According to r2SCAN on HSE06 geometries, Co on Si's site in 3C-SiC (F-43m) (3C polytype, charge 0, spin 1/2, about Cs symmetry, nucleus: Co with 4 C at 1.93 to 1.94 Å, part of the defect and with the most spin) (remark: transition-metal guests' couplings missed their lab check; the orbital term is left out, and may be large; in a test radical the isotropic part was over 25% off the all-electron value) has an isotropic ⁵⁹Co hyperfine coupling a of -54.0 MHz and an axial ⁵⁹Co hyperfine coupling b (A∥ = a + 2b) of 94.5 MHz.